Computed values

formula, system, functional, atomic-sphere-projected spin magnetic moment of the ruthenium at 13.74 fs into the trajectory [μB], atomic-sphere-projected spin magnetic moment of the ruthenium at 25.51 fs into the trajectory [μB], atomic-sphere-projected spin magnetic moment of the ruthenium at 40.89 fs into the trajectory [μB], atomic-sphere-projected spin magnetic moment of the ruthenium at 58.16 fs into the trajectory [μB], atomic-sphere-projected spin magnetic moment of the ruthenium at 76.16 fs into the trajectory [μB], atomic-sphere-projected spin magnetic moment of the ruthenium at 97.16 fs into the trajectory [μB]
"initially bare Ru(0001), then modified (added O: 4.0 per nm²)", "recoil ejection of Ru from the surface, kick along the outward normal to the Ru atom, which has 9 Ru-Ru and 1 Ru-O bonds to the surface and lies 1.13 Å below the highest atom, 0.76 nm² cell at 0 K, one trajectory after a recoil of 9.804 eV", r²SCAN molecular dynamics, 0.00, 2.09, 2.69, 2.87, 2.97, 2.99